trigonal As₂MnO₆ in P3̄1m; r²SCAN+rVV10 (remark: with a gain too small to trust); spin-spiral rotation angle per unit length: 521 ° per nm; spin-spiral period length 2π/q: 7 Å; spin-spiral turn angle between the closest neighbors that turn, measured from collinear alignment: 69 deg